Simulation summary

single H atom inserted into amorphous Ti$_{47}$N$_{33}$O$_{20}$, single cell, lowest-energy site, Ti neighbors at 2.00, 2.00, 2.02 and 2.40 Å, no ZPE | RPBE on rescaled r²SCAN geometries (remark: not checked against measurements; a learned potential made the glass) | solution energy E$_s$ per dissolved atom at the energetically preferred site, from H$_2$ gas -0.43 eV
single N atom inserted into amorphous W$_4$N, averaged over cells, excluding ZPE | PBEsol on rescaled r²SCAN geometries (remark: not checked against measurements; the glass itself settled at a site, which makes this unsure; a learned potential made the glass) | solution energy E$_s$ per dissolved atom at the energetically preferred site, from N$_2$ gas -1.59 eV
single B atom inserted into amorphous Ti$_{37}$Al$_{27}$C$_{36}$, in one cell, at the most stable site, with nearby atoms C 1.55, C 1.63, Ti 2.19, Al 2.32, Al 2.33, Ti 2.33, Ti 2.48 Å away, without zero-point energy | r2SCAN (remark: not checked against measurements; a learned potential made the glass) | solution energy per solute atom at the energetically preferred site, with respect to α-rhombohedral boron -1.02 eV
single F atom inserted into amorphous Ru$_{80}$P$_{20}$, averaged over cells, excluding ZPE | r2SCAN (remark: not checked against measurements; a most stable site has a host atom moved to another place, and a lower one may have been missed; a learned potential made the glass) | solution energy E$_s$ per dissolved atom at the energetically preferred site, from F$_2$ gas -0.87 eV
single O atom inserted into amorphous Ni$_{55}$W$_{45}$, one simulation cell, preferred (lowest-energy) site, with W at 2.06, 2.19, 2.21, 2.23, 2.46 Å, ZPE neglected | PBEsol on rescaled r²SCAN geometries (remark: not checked against measurements; the glass itself settled at a site, which makes this unsure; a cell of the glass isn't fully settled; a most stable site has a host atom moved to another place, and a lower one may have been missed; a learned potential made the glass) | solution energy E$_s$ per dissolved atom at the energetically preferred site, from O$_2$ gas (spin S = 1) -2.71 eV
single Cl atom inserted into amorphous W$_2$C, single cell, lowest-energy site, W neighbors at 2.36, 2.37, 2.45 and 2.50 Å, no ZPE | PBEsol on rescaled r²SCAN geometries (remark: not checked against measurements; a most stable site has a host atom moved to another place, and a lower one may have been missed; a learned potential made the glass) | solution energy E$_s$ per dissolved atom at the energetically preferred site, from Cl$_2$ gas 1.88 eV
single O atom inserted into amorphous Ti$_{47}$N$_{33}$O$_{20}$, averaged over cells, excluding ZPE | RPBE on rescaled r²SCAN geometries (remark: not checked against measurements; the glass itself settled at a site, which makes this unsure; a cell of the glass isn't fully settled; a most stable site has a host atom moved to another place, and a lower one may have been missed; a learned potential made the glass) | solution energy E$_s$ per dissolved atom at the energetically preferred site, from O$_2$ gas (spin S = 1) -4.17 eV
single Ar atom inserted into amorphous Ti$_{35}$Al$_{15}$N$_{50}$, in one cell, at the most stable site, with nearby atoms N 2.80, Al 2.87, N 3.03, N 3.04, Al 3.06, N 3.09, Al 3.11, Ti 3.14, N 3.15, N 3.17, Ti 3.32, Ti 3.43, Ti 3.74, Ti 4.02 Å away, without zero-point energy | RPBE on rescaled r²SCAN geometries (remark: not checked against measurements; a site's energy may be too low, if the glass itself settled; a cell of the glass isn't fully settled; a most stable site has a host atom moved to another place, and a lower one may have been missed; a learned potential made the glass) | solution energy at the most stable site per atom, from Ar gas 1.92 eV
an extra S atom in amorphous Ta2N, in one cell, at the most stable site, with nearby atoms Ta 2.57, Ta 2.57, Ta 2.58, Ta 2.62, Ta 2.66, Ta 2.66 Å away, without zero-point energy | PBEsol on rescaled r²SCAN geometries (remark: not checked against measurements; a most stable site has a host atom moved to another place, and a lower one may have been missed; a learned potential made the glass) | solution energy E$_s$ per dissolved atom at the energetically preferred site, from S$_2$ gas (spin S = 1) -2.94 eV
single C atom inserted into amorphous Ru$_{72}$B$_{28}$, one simulation cell, preferred (lowest-energy) site, with Ru at 1.97, 2.00, 2.03, 2.03, 2.11 Å, ZPE neglected | r2SCAN (remark: not checked against measurements; a most stable site has a host atom moved to another place, and a lower one may have been missed; a learned potential made the glass) | solution energy at the most stable site per atom, relative to diamond 0.47 eV
an extra F atom in amorphous TaN, in one cell, at the most stable site, with nearby atoms Ta 2.23, Ta 2.31, Ta 2.33 Å away, without zero-point energy | r2SCAN (remark: not checked against measurements; a most stable site has a host atom moved to another place, and a lower one may have been missed; a learned potential made the glass) | solution energy E$_s$ per dissolved atom at the energetically preferred site, from F$_2$ gas -4.13 eV
an extra He atom in amorphous WN, in one cell, at the most stable site, with nearby atoms N 2.18, N 2.20, N 2.40, W 2.68, W 2.81, W 2.93, W 3.00, W 3.01, W 3.07, W 3.10, W 3.28, W 3.40 Å away, without zero-point energy | RPBE on rescaled r²SCAN geometries (remark: not checked against measurements; a learned potential made the glass) | solution energy at the most stable site per atom, from He gas 1.02 eV
single F atom inserted into amorphous Ti$_{42}$Si$_8$N$_{50}$, in one cell, at the most stable site, with nearby atoms Si 1.69, Ti 2.29, N 2.55 Å away, without zero-point energy | RPBE on rescaled r²SCAN geometries (remark: not checked against measurements; a most stable site has a host atom moved to another place, and a lower one may have been missed; a learned potential made the glass) | solution energy E$_s$ per dissolved atom at the energetically preferred site, from F$_2$ gas -4.11 eV
single Br atom inserted into amorphous TaN, in one cell, at the most stable site, with nearby atoms Ta 2.55, N 2.81, N 2.84, N 2.86, Ta 2.86, Ta 2.92, Ta 3.00, Ta 3.06, Ta 3.14 Å away, without zero-point energy | r2SCAN (remark: not checked against measurements; a learned potential made the glass) | solution energy E$_s$ per dissolved atom at the energetically preferred site, from Br$_2$ gas 0.06 eV
an extra B atom in amorphous Ta36Si14N50, in one cell, at the most stable site, with nearby atoms Si 2.05, Si 2.15, Ta 2.29, Ta 2.44, Ta 2.59, Ta 2.63, Ta 2.69, Ta 2.92 Å away, without zero-point energy | RPBE on rescaled r²SCAN geometries (remark: not checked against measurements; a learned potential made the glass) | solution energy per solute atom at the energetically preferred site, with respect to α-rhombohedral boron 0.06 eV
an extra C atom in amorphous Ru70Ta30, mean over cells, without zero-point energy | RPBE on rescaled r²SCAN geometries (remark: not checked against measurements; a learned potential made the glass) | solution energy at the most stable site per atom, relative to diamond -0.18 eV